Calculated properties

formula & case & functional & Cl kinetic energy perpendicular to the surface at 9.96 fs [eV] & Cl kinetic energy perpendicular to the surface at 21.62 fs [eV] & Cl kinetic energy perpendicular to the surface at 35.15 fs [eV] & Cl kinetic energy perpendicular to the surface at 48.12 fs [eV] & Cl kinetic energy perpendicular to the surface at 65.86 fs [eV] & Cl kinetic energy perpendicular to the surface at 82.27 fs [eV] \\
\hline
initially bare Al(110), then modified (added Cl: 2.2 per nm²) & recoil ejection of Cl from the surface, kick along the outward normal to the Cl atom, which has 1 Cl-Al bond to the surface and is outermost, 0.90 nm² cell at 0 K, one trajectory after a recoil of 5.266 eV & r2SCAN molecular dynamics & 4.44 & 3.33 & 2.45 & 1.91 & 1.46 & 1.25 \\